Computed values

Q: What does DFT (r2SCAN) give for Mn$_{4}$NiPd$_{19}$Ga$_{4}$ (space group I4/mmm, No. 139)?
A: The lattice constant a is 8.006 Å and the unit-cell edge length c is 13.47 Å.

Task: estimate the DFT (r2SCAN) result for CaPtCuGa$_{2}$ (space group P4/nmm, No. 129).
Answer: volume per atom 18.3 Å³ per atom